DFT results

## hydroxylated m-HfO$_2$($\bar{1}$11) with 2.3 terminal and 2.3 bridging OH groups per nm², band of the bend of OH bonded to two Hf (the highest in wavenumber of 3 such; one mode per cell) at the reacting site after the step O-H* + Si2Cl6 → O-Si(SiCl3)Cl2* + HCl (SiCl3 = trichlorosilyl), 1.3 nm² cell
r²SCAN+rVV10 results
remark: not checked against measurements; the product may have lower forms
infrared intensity (per cell, field normal to the surface): 2.9 km/mol

## amorphous InGaZnO$_4$ with 6.9 OH/nm², band of the antisymmetric deformation of CH3 bonded to C (mixed with the scissor of CH2 bonded to C and N; 4 modes per cell) at the reacting site before the step O-SiH2(NEt2)* + H2O → O-SiH2(OH)* + HNEt2 (earlier: SiH2(NEt2)2 binds at O-H and loses NEt2 as HNEt2), 1.2 nm² cell
rev-vdW-DF2 results
remark: not checked against measurements; one small patch, and a learned potential made the glass
infrared intensity (per cell, field normal to the surface): 4.3 km/mol

## β-Si$_3$N$_4$(0001) surface terminated with 6.0 NH$_2$ and 6.0 NH per nm², band of the scissor of NH2 bonded to two Si (one mode per cell) at the reacting site before the step N-MoF5* + NH3 → N-MoF4(NH2)* + HF (earlier: MoF6 binds at N-H and loses F as HF; one surface proton had also moved), 1.5 nm² cell
DFT-PBEsol results
remark: not checked against measurements
infrared intensity (per cell, field normal to the surface): 10 km/mol

## α-cristobalite SiO$_2$(101) with a single-silanol density of 4.9 nm⁻², band of the O-H stretch of weakly hydrogen-bonded OH bonded to Si (one mode per cell) at the reacting site after the step O-Mo(NMe2)3* → O-MoH(NMe2)2* + MeN=CH2 (earlier: Mo(NMe2)4 binds at O-H and loses NMe2 as HNMe2), 1.6 nm² cell
DFT-PBEsol results
remark: not checked against measurements; the product may have lower forms; rough, from few k-points
infrared intensity (per cell, summed over both in-plane directions): 1500 km/mol

## otherwise H-terminated Si(111), band of the rock of GeH3 bonded to Si (mixed with the motion of the slab's own bonds; 2 modes per cell) at the reacting site after the step GeH4(g) → GeH3* + H* (at two neighbouring top atoms (bare Si and bare Si)), 1.2 nm² cell
r²SCAN+rVV10 results
remark: not checked against measurements; the product may have lower forms; less sure, as it couples to atoms that were held
infrared intensity (per cell, field normal to the surface): 0.0 km/mol

## GaAs(110) surface with each top-layer Ga capped by one OH and each top-layer As by one H, band of the O-H stretch of OH bonded to Ga (the higher in wavenumber of 2 such; one mode per cell) at the reacting site after the step O-H* + SiMe3(NMe2) → O-SiMe3* + HNMe2, 1.4 nm² cell
rev-vdW-DF2 results
remark: not checked against measurements; the product may have lower forms
infrared intensity (per cell, field normal to the surface): 8.3 km/mol

## clean W(110), band of the bend of CH bonded to two C and Ru (the 6th highest in wavenumber of 6 such; 3 modes per cell) at the reacting site after the step RuCp2 → Ru(C5H5)* + C5H5*, 1.1 nm² cell
rev-vdW-DF2 results
remark: not checked against measurements; the product may have lower forms
infrared intensity (per cell, field normal to the surface): 49 km/mol

## clean Mo(110), band of the antisymmetric deformation of CH3 bonded to C (one mode per cell) at the reacting site before the step Et* → CH2=CH2* + H* (earlier: Et is adsorbed alone), 1.1 nm² cell
DFT-PBEsol results
remark: not checked against measurements
infrared intensity (per cell, field normal to the surface): 0.0 km/mol